Simulation summary

We ran r2SCAN+rVV10 on rescaled rev-vdW-DF2 geometries on Sc_Co in CoSi(100) (Co/Si-terminated, site depth 4.3 Å) (remark: the same calculation in rev-vdW-DF2 missed its lab check on pure metals; the slab may have a lower magnetic state; the clean slab may be magnetic) and found that its formation energy of substitutional Sc on the Co site, referenced to solid Sc and ferromagnetic solid Co is 2.32 eV.
We ran HSE06 (relaxed in HSE06) + transition-state theory with r2SCAN prefactors on V_OH defect (one H inside an O vacancy) in a-In-Ga-Zn-O with In:Ga:Zn = 4:1:1 (averaged over sites) (remark: a learned potential made the glass; not checked against measurements; in r2SCAN it would probably ionise first at some sites) and found that its log10(rate/s⁻¹) at T = 100 °C, hydroxyl formation from H bound to metal, lowest-barrier hop, defect charge +1 is -1.8.
We ran DD-PBE0 on HSE06 geometries on a nearest-neighbor Zr$_\text{Si}$–C$_\text{Si}$ pair in alpha-quartz SiO$_2$ [P3$_2$21, trigonal] (charge +1, spin 1/2, about C1 symmetry, nucleus: Si with 4 O at 1.60 to 1.68 Å, 1.68 Å from the atom with the most spin) (remark: the isotropic part lacks core polarization) and found that its ²⁹Si isotropic hyperfine coupling constant is 39.6 MHz and its anisotropic part b of the silicon-29 hyperfine interaction (where A∥ = a + 2b) is -0.80 MHz.
We ran r2SCAN+rVV10 on Sc,Mo-codoped polar orthorhombic HfO$_2$ (Pca2₁) with 6.25% Sc and 3.12% Mo on the cation sites (fully relaxed Hf$_{29}$Sc$_2$MoO$_{64}$ supercell, one special quasi-random structure) and found that its volume per cation site is 33.00 Å^3 and its ⟨δ$_{polar}$⟩ of the anions from fluorite sites is 0.283 Å.